DFT results

| Compound | Symmetry | System | Functional | Result | lab value |
|---|---|---|---|---|---|
| ordered Zr0.5Ti0.5Si2 | Amm2, #38 | Al_{Si} (site 4 of 4), on 1 of 20 sublattice sites | DFT-r2SCAN | cell parameter a 3.620 Å; lattice parameter b 3.622 Å; unit-cell parameter c 14.22 Å; mean dopant-site bond length (CN = 10) 2.764 Å; volumetric strain based on volume per atom 0.384 % | - |
| LiCu3Al4O8 | C2, #5 | Pb_{Al} (site 1 of 3), on 1 of 8 sublattice sites | DFT-PBEsol | cell parameter a 7.607 Å; lattice parameter b 7.759 Å; unit-cell parameter c 6.358 Å; mean dopant-site bond length (CN = 4) 2.390 Å; volumetric strain based on volume per atom 4.113 % | - |
| Cs2ZrPAs | Immm | - | DFT-PBE | cell parameter a 5.177 Å; lattice parameter b 5.328 Å; unit-cell parameter c 15.06 Å; calculated density 3.700 g/cm³; mean distance to the closest neighbouring atom 2.985 Å; closest atom–atom distance 2.588 Å | - |
| Ti2Sn2S7Se | P3m1, #156 | Bi_{Sn} (site 2 of 2), on 1 of 6 sublattice sites | PBE+D3(BJ) | cell parameter a 3.562 Å; unit-cell parameter c 23.15 Å; mean dopant-site bond length (CN = 6) 2.688 Å; volumetric strain based on volume per atom 1.170 % | - |
| Mg4AsBr3Cl2 | P31m, #157 | S_{Br}, on 1 of 9 sublattice sites | DFT-r2SCAN | cell parameter a 7.464 Å; unit-cell parameter c 5.517 Å; mean dopant-site bond length (CN = 3) 2.394 Å; volumetric strain based on volume per atom 0.499 % | - |
| BaSr2Ti3O9 | P-3m1, #164 | - | DFT-PBE | cell parameter a 5.621 Å; unit-cell parameter c 6.876 Å | - |
| Ta2Mo2C3 | Cm, #8 | - | DFT-PBEsol | cell parameter a 5.332 Å; lattice parameter b 3.084 Å; unit-cell parameter c 10.03 Å; calculated density 12.07 g/cm³; mean distance to the closest neighbouring atom 2.135 Å; average nearest-neighbor distance around Mo (CN = 3) 2.116 Å | - |
| wurtzite CdSe | P63mc | - | DFT-PBEsol | cell parameter a 4.308 Å; unit-cell parameter c 7.030 Å | a = 6.05 Å |